{"compound": "clean tungsten (110) surface", "system": "ordered monolayer of the carboxylic acid C12H25NO2 (R-COOH → RCOO* + ½ H2, R = 11-aminoundecyl), 4.72 molecules per nm², 1 per cell", "method": "BEEF-vdW on rev-vdW-DF2 geometries", "remark": "not checked against measurements; a carboxylate has bent over, and binds through its carbon too", "reaction energy per molecule relative to the uncoated surface and gas-phase molecules (negative = favorable) [eV]": -2.39}